Calculated properties

1. a-HfO2 (6.7 OH/nm²), Hf(NO3)4 adsorbed on a full inhibitor layer of aniline (bound by aniline + OH* → C6H6N* + H2O; 4.2 per nm²), 1.19 nm² cell, gas at 10 Pa: transition-state theory on rev-vdW-DF2//r²SCAN+rVV10 (remark: not checked against measurements; one patch of a glass that a learned potential made; with estimated vibrations) log10 of the equilibrium fractional coverage by the intact molecule at 250 °C, ignoring reactions -10.4